{"compound": "tetragonal ZrTiCo2Cu2In2", "space_group": "P-4m2", "system": "under biaxial strain of +1.6% in the (110) plane", "method": "PET-MAD-S 1.6 (machine-learned potential)", "strain energy [meV/atom]": 3.391, "mean in-plane stress (negative in compression) [GPa]": 2.247}
{"compound": "tetragonal K2NaLiS2", "space_group": "P-4m2", "method": "PET-OMat-S (machine-learned potential)", "incompressibility [GPa]": 25}
{"compound": "cubic Zn2Si", "space_group": "Fm-3m", "method": "LDA", "remark": "without LO-TO splitting", "highest-frequency Γ mode without LO–TO splitting [cm-1]": 258}
{"compound": "monoclinic InSeS", "space_group": "P21/c", "method": "PBEsol", "remark": "without LO-TO splitting", "highest-frequency Γ mode without LO–TO splitting [cm-1]": 331}
{"compound": "rhombohedral ordered Sn0.25Si0.75", "space_group": "R3m", "method": "PET-OMAD-S (machine-learned potential)", "directionally averaged lattice thermal conductivity κL at room temperature [W m⁻¹ K⁻¹]": 35.41, "in-plane (⊥ c) lattice thermal conductivity at room temperature [W m⁻¹ K⁻¹]": 38.32, "κph ∥ c at room temperature [W m⁻¹ K⁻¹]": 29.59, "orientation-averaged phonon thermal conductivity at room temperature for isotopically pure material [W m⁻¹ K⁻¹]": 39.17}
{"compound": "orthorhombic Bi4O4TeS", "space_group": "Cmmm", "method": "OFR2", "direction-averaged hole mass mh (harmonic mean) [m_0]": 0.491}
{"compound": "tetragonal Mg2PtAg", "space_group": "P4/mmm", "method": "optB88-vdW", "density of states within about 0.2 eV of the Fermi energy [states/eV per atom]": 0.362, "mean Fermi velocity ⟨vF⟩ [10⁵ m/s]": 7.807}
{"compound": "hexagonal TiPdSi", "space_group": "P63mc", "method": "HSEsol", "average volume per atom [A^3/atom]": 14.7}
{"compound": "tetragonal TaVIr6Al4", "space_group": "I4/mmm", "method": "SOGGA", "heat of formation [eV/atom]": -0.81}
{"compound": "Nb10MnRe", "space_group": "I4/mmm", "method": "optB88-vdW", "density of states within about 0.4 eV of the Fermi energy [states/eV per atom]": 0.988}
{"compound": "tetragonal SrHfO3", "space_group": "I4/mcm", "system": "under biaxial strain of -0.75% in the (110) plane", "method": "r2SCAN", "static εr": 34.0, "observed": "unstrained SrHfO3 (Pnma): static permittivity = 31 (ceramic, at 1 MHz)"}
{"compound": "rhombohedral Au2SnSb", "space_group": "R-3m", "system": "ε_biax = +1.5% in the (11-20) plane, all other strains zero", "method": "r2SCAN", "density of states within about 0.2 eV of the Fermi energy [states/eV per atom]": 0.465, "mean Fermi velocity ⟨vF⟩ [10⁵ m/s]": 10.08, "strain energy [meV/atom]": 5.640, "mean in-plane stress (negative in compression) [GPa]": 2.483}
{"compound": "monoclinic RhCo3Pt2", "space_group": "P2/m", "method": "PET-OMat-S (machine-learned potential)", "incompressibility [GPa]": 106}
{"compound": "orthorhombic MgVO3", "space_group": "Cmcm", "system": "-2% uniaxial strain parallel to [001]", "method": "HSE06", "lowest zone-center optical phonon frequency (negative if imaginary) [cm-1]": 102.6}
{"compound": "tetragonal MgZn2SSe2", "space_group": "I-4m2", "method": "PBEsol+D3", "electron band mass [m_0]": 0.15}
{"compound": "tetragonal SrNi2As2", "space_group": "I4/mmm", "system": "under biaxial strain of -1.5% in the (100) plane", "method": "HSE12s", "average volume per atom [A^3/atom]": 16.9}